First-principles data

At the transition-state theory on rev-vdW-DF2//r²SCAN+rVV10 level, the reaction O-H* + Ru(tmm)(CO)3 → O-Ru(CO)3(tmm·H)* (Ru(tmm)(CO)3 = tricarbonyl(trimethylenemethane)ruthenium) at a full inhibitor layer of aniline (bound by aniline + OH* → C6H6N* + H2O; 4.2 per nm²) on Cu2O(100) with 5.6 bridging OH per nm² (a model of copper's native oxide) (1.43 nm² cell, gas at 10 Pa) (remark: not checked against measurements; from a constrained structure, not a true saddle; the final products' energy is unknown; with estimated vibrations) shows a log10 of the net rate per site in s⁻¹, ignoring competing reactions (150 °C) of -47.2, a log10 of the net rate per site in s⁻¹, ignoring competing reactions (250 °C) of -38.3 and a log10 of the net rate per site in s⁻¹, ignoring competing reactions (350 °C) of -32.3.
At the transition-state theory on optB88-vdW//r²SCAN+rVV10 level, the reaction Mo(CO)6 → MoC6O6(NH2)* (in which the surface's Si-N bond parts, with what it took from the surface in brackets) at a full inhibitor layer of CF3COOH (bound by CF3COOH + NH2* → C2O2F3* + NH3; 3.4 per nm²), less one molecule per cell, on a-Si3N4 with 4.3 NH2/nm² and 4.3 NH/nm² (1.16 nm² supercell, gas pressure 10 Pa) (remark: not checked against measurements; its edge-sharing tetrahedra may be unusually reactive; one patch of a glass that a learned potential made; the slab has a lower form; with estimated vibrations) shows a log10 of the net rate per site in s⁻¹, ignoring competing reactions (150 °C) of -18.0, a log10 of the net rate per site in s⁻¹, ignoring competing reactions (250 °C) of -14.6 and a log10 of the net rate per site in s⁻¹, ignoring competing reactions (350 °C) of -12.3.
At the transition-state theory on ωB97M-V//r²SCAN+rVV10 level, the reaction OH* + AcOH → OAc* + H2O (AcOH = acetic acid) on amorphous SiO2 with 4.1 OH per nm² (1.45 nm² cell, gas at 10 Pa) (remark: r2SCAN+rVV10 missed its lab check on sticking probabilities; one patch of a glass that a learned potential made; the slab has a lower form) shows a log10 of the net rate per site in s⁻¹, ignoring competing reactions (150 °C) of -2.3, a log10 of the net rate per site in s⁻¹, ignoring competing reactions (250 °C) of -2.1, a log10 of the net rate per site in s⁻¹, ignoring competing reactions (350 °C) of -1.9 and a log10 of the net rate per site in s⁻¹, ignoring competing reactions (450 °C) of -1.8.
According to transition-state theory on r²SCAN+rVV10, the reaction [C4H9S]* + CoCp(CO)2 → C5H5* + [C4H9S]Co(CO)2 (CoCp(CO)2 = dicarbonyl(cyclopentadienyl)cobalt) at a full inhibitor layer of butanethiol (bound by BuSH → C4H9S* + ½ H2; 5.7 per nm²) on clean Ru(0001) surface (1.57 nm² supercell, gas pressure 10 Pa) (remark: not checked against measurements; a higher saddle may lie on the way; an inhibitor lifts off the surface, over an unknown barrier; from a constrained structure, not a true saddle; includes a rearrangement of the surface; other bonds change too; the products lie above the transition state; the top may be a constrained point on the way into the layer; with estimated vibrations) has a log10 of the net rate per site in s⁻¹, ignoring competing reactions (150 °C) of -25.7, a log10 of the net rate per site in s⁻¹, ignoring competing reactions (250 °C) of -21.1 and a log10 of the net rate per site in s⁻¹, ignoring competing reactions (350 °C) of -17.9.
According to transition-state theory on optB88-vdW//r²SCAN+rVV10, the reaction MoF6 → MoF5* + F* at a full inhibitor layer of trimethoxy(propyl)silane (bound by Si(nPr)(OMe)3 → SiC5H13O2* + CH2O* + ½ H2; 2.0 per nm²) on clean W(110) surface (1.48 nm² supercell, gas pressure 10 Pa) (remark: not checked against measurements; from a constrained structure, not a true saddle; the adsorbed precursor is ionized, so this holds only at about one per cell; the inhibitors move aside, over an unknown barrier; the product can fall back, so it assumes a further step that takes 1 s; with estimated vibrations) has a log10 of the net rate per site in s⁻¹, ignoring competing reactions (250 °C) of 3.3, a log10 of the net rate per site in s⁻¹, ignoring competing reactions (400 °C) of 2.3 and a log10 of the net rate per site in s⁻¹, ignoring competing reactions (550 °C) of 1.6.
According to transition-state theory on optB88-vdW//r²SCAN+rVV10, the reaction Hf(NMe2)4 → Hf(NMe2)3* + NMe2* (Hf(NMe2)4 = tetrakis(dimethylamido)hafnium) at a full inhibitor layer of thiophene (bound by thiophene → C4H3S* + ½ H2; 4.7 per nm²), less one molecule per cell, on bare Cu(111) (1.48 nm² cell, gas at 10 Pa) (remark: not checked against measurements; a surface atom is drawn up, over an unknown barrier; an unconfirmed saddle; the inhibitors move aside, over an unknown barrier; the product can fall back, so it assumes a further step that takes 1 s; with estimated vibrations) has a log10 of the net rate per site in s⁻¹, ignoring competing reactions (150 °C) of -28.1, a log10 of the net rate per site in s⁻¹, ignoring competing reactions (250 °C) of -26.3 and a log10 of the net rate per site in s⁻¹, ignoring competing reactions (350 °C) of -25.0.
At the transition-state theory on optB88-vdW//r²SCAN+rVV10 level, the reaction [C5H7O2]* + Hf(NMe2)4 → NMe2* + [C5H7O2]Hf(NMe2)3* (Hf(NMe2)4 = tetrakis(dimethylamido)hafnium) at a full inhibitor layer of acetylacetone (enol) (bound by Hacac + OH* → C5H7O2* + H2O; 2.0 per nm²), less one molecule per cell, on non-crystalline TiO2 with 4.1 surface OH groups per square nanometer (1.46 nm² supercell, gas pressure 10 Pa) (remark: not checked against measurements; from a constrained structure, not a true saddle; one patch of a glass that a learned potential made; the product can fall back, so it assumes a further step that takes 1 s; with estimated vibrations) shows a log10 of the net rate per site in s⁻¹, ignoring competing reactions (150 °C) of -4.7, a log10 of the net rate per site in s⁻¹, ignoring competing reactions (250 °C) of -5.9 and a log10 of the net rate per site in s⁻¹, ignoring competing reactions (350 °C) of -8.2.
According to transition-state theory on HSE06-D3(BJ)//r²SCAN+rVV10, the reaction Si-H* + HfI4 → Si-I* + HfHI3 on Si(100)-(2×1):H with one H per dimer atom (1.18 nm² supercell, gas pressure 10 Pa) (remark: r2SCAN+rVV10 missed its lab check on sticking probabilities) has a log10 of the net rate per site in s⁻¹, ignoring competing reactions (150 °C) of -5.4, a log10 of the net rate per site in s⁻¹, ignoring competing reactions (250 °C) of -3.6, a log10 of the net rate per site in s⁻¹, ignoring competing reactions (350 °C) of -2.7 and a log10 of the net rate per site in s⁻¹, ignoring competing reactions (450 °C) of -2.4.
According to transition-state theory on optB88-vdW//r²SCAN+rVV10, the reaction Ru(C6H6)(chd) → Ru(C6H6)* + chd* (Ru(C6H6)(chd) = (benzene)(1,3-cyclohexadiene)ruthenium) on clean Mo(110) surface (1.12 nm² supercell, gas pressure 10 Pa) (remark: r2SCAN+rVV10 missed its lab check on sticking probabilities; crowded by its periodic images; from a constrained structure, not a true saddle; the adsorbed molecule has a nearly broken bond; the product can fall back, so it assumes a further step that takes 1 s; with estimated vibrations) has a log10 of the net rate per site in s⁻¹, ignoring competing reactions (150 °C) of 0.6, a log10 of the net rate per site in s⁻¹, ignoring competing reactions (250 °C) of 0.8, a log10 of the net rate per site in s⁻¹, ignoring competing reactions (350 °C) of 0.9 and a log10 of the net rate per site in s⁻¹, ignoring competing reactions (450 °C) of 1.0.
At the transition-state theory on optB88-vdW//r²SCAN+rVV10 level, the reaction Ru(dmbd)(CO)3 → Ru(dmbd)(CO)2* + CO* (Ru(dmbd)(CO)3 = tricarbonyl(2,3-dimethylbutadiene)ruthenium) at a full inhibitor layer of butanal (bound by butanal → C4H7O* + ½ H2; 5.6 per nm²) on clean TiN(100) surface (1.78 nm² supercell, gas pressure 10 Pa) (remark: not checked against measurements; a higher saddle may lie on the way; from a constrained structure, not a true saddle; the inhibitors move aside, over an unknown barrier; the product can fall back, so it assumes a further step that takes 1 s; the true top may be higher; with estimated vibrations) shows a log10 of the net rate per site in s⁻¹, ignoring competing reactions (150 °C) of -38.2, a log10 of the net rate per site in s⁻¹, ignoring competing reactions (250 °C) of -34.1 and a log10 of the net rate per site in s⁻¹, ignoring competing reactions (350 °C) of -31.2.
According to transition-state theory on r²SCAN+rVV10, the reaction BuNH2* → BuNH2 at a full inhibitor layer of butylamine (bound by BuNH2 + OH* → C4H10N* + H2O; 3.6 per nm²) on non-crystalline Al2O3 with 7.2 surface OH groups per square nanometer (simulation cell cross-section 1.11 nm²) (remark: this method missed its lab check on layers' densities and losses; no saddle was found; one patch of a glass that a learned potential made; other bonds change too; the loss may only thin the layer; the slab has a lower form) has a log10 of the net rate per site in s⁻¹, ignoring competing reactions (150 °C) of 3.9, a log10 of the net rate per site in s⁻¹, ignoring competing reactions (250 °C) of 6.2, a log10 of the net rate per site in s⁻¹, ignoring competing reactions (350 °C) of 7.8 and a log10 of the net rate per site in s⁻¹, ignoring competing reactions (450 °C) of 9.0.
According to transition-state theory on ωB97M-V//r²SCAN+rVV10, the reaction O-H* + HfCl4 → O-HfCl3* + HCl at a full inhibitor layer of butylphosphonic acid (bound by BuPO3H2 + OH* → PC4H10O3* + H2O; 3.3 per nm²) on non-crystalline HfO2 with 6.7 surface OH groups per square nanometer (1.19 nm² supercell, gas pressure 10 Pa) (remark: not checked against measurements; one patch of a glass that a learned potential made; the top may be a constrained point on the way into the layer; with estimated vibrations) has a log10 of the net rate per site in s⁻¹, ignoring competing reactions (150 °C) of 0.2, a log10 of the net rate per site in s⁻¹, ignoring competing reactions (250 °C) of 2.6 and a log10 of the net rate per site in s⁻¹, ignoring competing reactions (350 °C) of 3.1.
According to transition-state theory on ωB97M-V//r²SCAN+rVV10, the reaction O-H* + Ru(tmm)(CO)3 → O-Ru(CO)3(tmm·H)* (Ru(tmm)(CO)3 = tricarbonyl(trimethylenemethane)ruthenium) at a full inhibitor layer of (dimethylamino)trimethylsilane (bound by SiMe3(NMe2) + H* → SiC3H9* + C2H7N; 2.7 per nm²) on model native oxide of W: a-WO3, 4.1 OH nm⁻² (1.46 nm² supercell, gas pressure 10 Pa) (remark: not checked against measurements; a higher saddle may lie on the way; one patch of a glass that a learned potential made; the product can fall back, so it assumes a further step that takes 1 s; with estimated vibrations) has a log10 of the net rate per site in s⁻¹, ignoring competing reactions (150 °C) of -38.9, a log10 of the net rate per site in s⁻¹, ignoring competing reactions (250 °C) of -34.2 and a log10 of the net rate per site in s⁻¹, ignoring competing reactions (350 °C) of -30.9.